Computed values

Within DFT (r2SCAN), Sr3MgPd8 in R3m is found to have a number of 4d electrons per palladium atom in filled states of 9.5 and a normalized first moment of the occupied Pd 4d projected density of states about EF of -2.60 eV.
Sc₂Zn₁₆Sn in R3m, No. 160 was studied in DFT (r2SCAN), where its number of 5p electrons per tin atom in filled states equals 4.0 and its normalized first moment of the occupied Sn 5p projected density of states about EF equals -3.84 eV.